First-principles data

Within vdW-DF2, Cd2SSe [R3m] (+5.4% shear strain between [11-20] and [0001]) (remark: doubtful: the gap is so narrow that the bands may be inverted) is found to have a CBM effective mass of 0.05 m0.
AlB3N3P [Pmm2] was studied in PBE+D3(BJ), where its CBM effective mass equals 0.48 m0.
Hf2Zr2S3Se5 [P3m1] (+1% biaxial strain in the (0001) plane) was studied in LDA (remark: doubtful: the gap is so narrow that the bands may be inverted), where its CBM effective mass equals 0.44 m0.
Within r2SCAN, MgSnO2 [P4/nmm] is found to have a CBM effective mass of 0.47 m0.